tetragonal CrW8(1 1 0) surface in I4/mmm, t_film = 13.2 Å | vdW-DF-cx | work function Φ 4.64 eV
tetragonal Sn2YMg in I-42m, neutral Y on the Mg site, supercell of 32 atoms | TM | electronic DOS in a window of about ±0.4 eV centered on the Fermi energy 0.321 states/eV per atom
orthorhombic Sn3Ca5H in Fmmm | HISS | electronic DOS in a window of about ±0.4 eV centered on the Fermi energy 0.382 states/eV per atom
cubic Bi4Ba3O12 in Im-3, neutral interstitial O, 38-atom supercell, elemental reference states | r2SCAN (remark: doubtful: it includes the strain energy of another functional's geometry) | formation enthalpy 1.49 eV
Al2AsSb in R-3m, (010) surface, 5.7 Å film | PBEsol | electronic DOS in a window of about ±0.2 eV centered on the Fermi energy 0.701 states/eV per atom
trigonal Mo2Ti2SSe7 in P3m1, neutral vacancy on the Ti sublattice (site 2 of 2), supercell of 36 atoms | MS-PBEl (remark: doubtful: the cells may differ in a second way, such as a distortion that only some of them made, so their differences needn't come from the stated change) | electronic DOS in a window of about ±0.4 eV centered on the Fermi energy 0.319 states/eV per atom
ZrIrAs in P31m, Si substituting for As (next to 3 Ir and 6 Zr), 1 in 9 | r2SCAN (remark: doubtful: the average over energy may be far from the value at the Fermi level itself, and can even change the other way) | electronic DOS in a window of about ±0.4 eV centered on the Fermi energy 0.545 states/eV per atom
monoclinic Ti2WHfO8 in C2/m | r2SCAN | electronic DOS in a window of about ±0.4 eV centered on the Fermi energy 0.299 states/eV per atom | spin polarization ratio near the Fermi energy 74.33 % | maximum site-projected spin moment 0.734 μ_B